## zinc-blende ZnS (F-43m), P on S's site, charge +3, C1 symmetry
PBEsol at r²SCAN's lattice results
remark: the defect has a further local mode, which wasn't calculated; the cell may be too small
average P–S bond length (2 bonds of the defect P, 64-site supercell, single k-point): 2.187 Å